DFT results

r2SCAN run on CeOs4B4 (P42/n), at 600 K finished: a-axis lattice thermal conductivity of a single 100 nm grain = 3.6 W/mK, single-grain lattice thermal conductivity κ_l (b axis, 100 nm grain) = 3.6 W/mK, c-axis lattice thermal conductivity of a single 100 nm grain = 8.0 W/mK
r²SCAN+SOC run on Ca4N2S (Cmcm, no. 63) finished: relaxation-time-normalized electrical conductivity of the undoped crystal parallel to the a axis at 900 K = 0.0019 ×10¹⁸ per Ω m s, conductivity-to-relaxation-time ratio (undoped, b direction, 900 K) = 0.0012 ×10¹⁸ per Ω m s, undoped electrical conductivity over relaxation time along the c axis at 900 K = 0.00085 ×10¹⁸ per Ω m s
HSE06+SOC run on potassium niobium fluoride (KNbF6) (P4_2/mcm, no. 132), holes (remark: The holes are so heavy that they may hop rather than move in bands, which the calculation assumes) finished: 900 K Seebeck coefficient when doped to 1e+18 carriers per cubic centimeter = 926 uV/K, 900 K Seebeck coefficient when doped to 1e+19 carriers per cubic centimeter = 728 uV/K, 900 K Seebeck coefficient when doped to 1e+20 carriers per cubic centimeter = 529 uV/K, 900 K Seebeck coefficient when doped to 1e+21 carriers per cubic centimeter = 333 uV/K
r2SCAN run on NaInW2O8 (P2/c), at 600 K finished: phonon frequency below which 50% of the heat is carried = 54 cm-1, phonon frequency below which 90% of the heat is carried = 294 cm-1